formula & system & functional & remark & result \\
\hline
GaN (wurtzite), Be content 4.17% and Sn content 4.17% of cation sites & zero pressure, one Ga$_{44}$Be$_2$Sn$_2$N$_{48}$ SQS & LDA & not checked against measurements & electromechanical coupling kt² 1.7 % \\
bare silicon (001) surface with a 2×1 reconstruction & band of the wag of PH2 bonded to Si (one mode per cell) at the reacting site after the step PH3(g) → PH2* + H* (at the two atoms of one dimer (bare Si and bare C)), lateral cell size 2.4 nm² & r²SCAN+rVV10 & the product may have lower forms & share of the named motion in the band 71 % \\